scandium hafnium palladium germanide (ScHf₂Pd₄Ge₄) [Immm] by DFT-r2SCAN => perceptual lightness L* 75, CIELAB a* 2, b* (CIELAB color) -3, CIELAB chroma C* 3
intermetallic MgPtAl [Pnma] by DFT-r2SCAN => perceptual lightness L* 87, CIELAB a* 1, b* (CIELAB color) 9, CIELAB chroma C* 9
intermetallic Y₃Mg₂Pt₃ [P6₃/mcm] by DFT-r2SCAN => perceptual lightness L* 80, CIELAB a* -4, b* (CIELAB color) 19, CIELAB chroma C* 19
LaHfIn6 [P4/mmm] by DFT-r2SCAN => perceptual lightness L* 85, CIELAB a* -1, b* (CIELAB color) 3, CIELAB chroma C* 3
VW [P4/nmm] by DFT-r2SCAN => perceptual lightness L* 79, CIELAB a* 1, b* (CIELAB color) 1, CIELAB chroma C* 1
Hf2Ru3Sn [P4/mmm] by DFT-r2SCAN => perceptual lightness L* 74, CIELAB a* 1, b* (CIELAB color) -3, CIELAB chroma C* 3
Sn₂PO₄ [C2] by r2SCAN+rVV10 => perceptual lightness L* 67, CIELAB a* 0.00, b* (CIELAB color) 4, CIELAB chroma C* 4
CaScPdPt [F-43m] by DFT-r2SCAN => perceptual lightness L* 79, CIELAB a* 2, b* (CIELAB color) 7, CIELAB chroma C* 7
barium calcium lanthanum telluride (BaCaLa₂Te₄) [P2/m] by r2SCAN+rVV10 => perceptual lightness L* 43, CIELAB a* 3, b* (CIELAB color) -17, CIELAB chroma C* 17
intermetallic SrPt₂Al₅ [Immm] by DFT-r2SCAN => perceptual lightness L* 77, CIELAB a* 3, b* (CIELAB color) -2, CIELAB chroma C* 4
intermetallic LuMgAu₂ [Fm-3m] by DFT-r2SCAN => perceptual lightness L* 90, CIELAB a* -1, b* (CIELAB color) 22, CIELAB chroma C* 22
intermetallic Ta₅Ga₃ [I4/mcm] by DFT-r2SCAN => perceptual lightness L* 76, CIELAB a* 2, b* (CIELAB color) -1, CIELAB chroma C* 3